Calculated properties

The (001) surface of CsRb4I5 (Immm) (13.0 Å film) was studied in HISS+SOC (remark: doubtful: it includes the strain energy of another functional's geometry), where its E_surf equals 0.17 J/m^2.

Within SOGGA, the point defect V_S^0 (site 4 of 8) in monoclinic ordered Cd0.5Zn0.5S0.8Se0.2 (Cm) (40 atoms per supercell) is found to have a computed maximum bandgap in the neighbourhood of the Fermi energy of 1.437 eV and a computed ε(lowest unoccupied) − ε(highest occupied) of 1.437 eV.

The (001) facet of orthorhombic CMo2 (Pnnm) (thickness t = 10.5 Å) was studied in r2SCAN+D3(BJ)-ATM, where its N(E) within ~0.2 eV of E_F equals 0.704 states/eV per atom.

Within HSE06+D3(BJ), monoclinic ordered In0.75Ga0.25Te0.25Se0.75 (Cm) is found to have a computed maximum bandgap in the neighbourhood of the Fermi energy of 0.793 eV and a computed ε(lowest unoccupied) − ε(highest occupied) of 0.793 eV.

rhombohedral Bi4MgRh2 (R-3m) was studied in HISS, where its computed bandgap equals 0.00 eV.

Within HSE12s, the (100) surface of MnAg3S4 (I-42m) (11.2 Å film) is found to have a highest spin magnetic moment among all atomic sites of 3.760 Bohr magnetons.

The point defect Va_V^0 in orthorhombic N4Ti3V (Cmmm) (relative to the pure elements, supercell of 32 atoms) was studied in SCAN (remark: doubtful: it includes the strain energy of another functional's geometry), where its formation energy equals 1.60 eV.

Within DFT (r2SCAN), the point defect Pd_Cr in C15 Cr2Nb (1 out of 16) is found to have an a-axis lattice constant of 6.938 Å, an average of the 6 shortest interatomic distances from the doping site of 2.559 Å and a relative variation of the volume per atom of 0.990 %.

monoclinic Ge2SnTe3 (Cm) was studied in DFT (r2SCAN), where its a-axis lattice constant equals 7.907 Å, its unit-cell edge length b equals 4.279 Å and its length of lattice vector c equals 21.18 Å.

tetragonal Al2Au2Dy (P4/nmm) was studied in BLYP+U+SOC, where its computed bandgap equals 0.00 eV.

Within DFT (PBEsol), a (11-20) thin film of LaNiSi2 (thickness ≈ 8 Å, indices referred to the ordered cell) is found to have an a-axis lattice constant of 5.834 Å, a unit-cell edge length b of 6.767 Å, a ⟨d_NN⟩ of 2.478 Å and a vertical height h between the lowest and highest atoms of 5.943 Å.

The (001) facet of monoclinic P4W (C2/c) (thickness t = 10.9 Å) was studied in DFT (PBEsol), where its E_vac − E_F equals 4.97 eV.

As measured, undoped HgSe (F-43m) has a band gap of 0.0 eV (zero-gap material). Mo substituting for Hg in cinnabar-type HgSe (P3221) (1 in 12) was studied in hybrid DFT (HSE06) (remark: doubtful: the moment doesn't fit the electron count, so bands are partly filled on this k-mesh), where its computed maximum bandgap in the neighbourhood of the Fermi energy equals 0.963 eV, its computed ε(lowest unoccupied) − ε(highest occupied) equals 0.000 eV, its total spin moment m_s of the cell equals 2.5 Bohr magnetons and its highest spin magnetic moment among all atomic sites equals 2.351 Bohr magnetons.

Mg3PdCu (Cmcm) was studied in PET-OMat-S (machine-learned potential), where its lowest zone-centre optic mode frequency (negative when imaginary) equals 55.18 cm-1.

Measurements on OSn (P4/nmm) find an ionisation energy of 4.65 eV (film, p-type, measured in air, photoelectron spectroscopy in air). An ultrathin sheet of α-OSn (2 layers thick) was studied in r2SCAN+D3(BJ), where its ionisation energy equals 4.69 eV.

Within HISS, the (100) facet of monoclinic K2Sn3Te5 (C2/m) (thickness t = 13.6 Å) is found to have an ionisation energy of 4.18 eV.

hexagonal N7Ta3W4 (P-6m2) was studied in hybrid DFT (HSE06), where its enthalpy of formation equals -0.53 eV/atom.

The point defect V_Rb^0 in cubic F6IrRb2 (Fm-3m) (36 atoms per supercell) was studied in DFT (r2SCAN), where its total spin moment m_s of the cell equals 5 Bohr magnetons and its highest spin magnetic moment among all atomic sites equals 0.872 Bohr magnetons.

Within DFT (PBEsol), monoclinic ordered Hg0.25Zn0.5Cd0.25S (Pm) (remark: doubtful) is found to have a one-third of the trace of the high-frequency dielectric tensor of 7.428 and a n_∞ (orientational average) of 2.725.

The point defect Cd_Tl in monoclinic InK2O4Tl (P2/m) (1 out of 6) was studied in DFT (r2SCAN), where its a-axis lattice constant equals 5.851 Å, its unit-cell edge length b equals 3.372 Å, its length of lattice vector c equals 6.400 Å, its average of the 6 shortest interatomic distances from the doping site equals 2.304 Å and its relative variation of the volume per atom equals -0.318 %.

Within DFT (PBEsol), the point defect Ge_Ni in hexagonal BaNiO3 (P6_3mc) (1 out of 6) is found to have a computed maximum bandgap in the neighbourhood of the Fermi energy of 1.207 eV and a computed ε(lowest unoccupied) − ε(highest occupied) of 1.207 eV.

kotulskite (PdTe) (P63/mmc) was studied in SCAN+rVV10, where its N(E) within ~0.4 eV of E_F equals 0.499 states/eV per atom.

Within SOGGA, the point defect P_O (next to 2 Sc and 2 Y) in orthorhombic O4Sc2Y (Cmcm) (1 out of 24) is found to have a N(E) within ~0.4 eV of E_F of 0.203 states/eV per atom.

Within PET-OMat-S (machine-learned potential), the point defect Al_Sn (next to 3 S and 3 Te) in trigonal ordered Pb2SnS1.5Te1.5 (P3m1) (1 out of 6) is found to have a substitution energy of -0.24 eV.